Calculated properties

Crystal, Symmetry, System, Theory, Remark, Result
TaTiN2, I41/amd, "cobalt diffusion by exchange with a vacancy, ordered compound, not a random alloy, X_N–V_N pair (X = migrating atom)", r2SCAN, this method missed its lab check; diffusion in real samples may be far faster, "diffusion activation energy at the equilibrium vacancy concentration, N2 reference 4.26 eV"
reaction Ni(iPr-amd)* → Ni* + iPr-amd* on Ni/Si-terminated NiSi(111), -, "iPr-amd: N,N'-diisopropylacetamidinate", harmonic transition-state theory on r2SCAN+rVV10//rev-vdW-DF2, the same calculation in rev-vdW-DF2 missed its lab check on barriers; DFT didn't follow the whole path, log₁₀ of the forward rate constant kf (s⁻¹) at 200 °C -1.6; log₁₀ of the forward rate constant kf (s⁻¹) at 300 °C 0.9; log₁₀ of the forward rate constant kf (s⁻¹) at 400 °C 2.7; base-10 logarithm of the per-site reverse rate constant in s⁻¹ at 300 °C and unit coverages 0.3